First-principles data

DFT-r2SCAN predicts that a freestanding [100]-oriented nanowire, 0.46 nm in diameter, of tetragonal NW2 (I41/amd) (longitudinal transport at 300 K, one 6-atom W4N2 unit per period) (remark: not checked against measurements; magnetic here, unlike the bulk, perhaps spuriously; another spin state competes) has a conductance in the ballistic limit (Fermi energy shifted by -0.2 eV) of 2.49 G₀, a conductance in the ballistic limit (Fermi energy shifted by -0.1 eV) of 2.50 G₀, a conductance in the ballistic limit (Fermi energy shifted by +0.1 eV) of 1.70 G₀ and a conductance in the ballistic limit (Fermi energy shifted by +0.2 eV) of 1.59 G₀.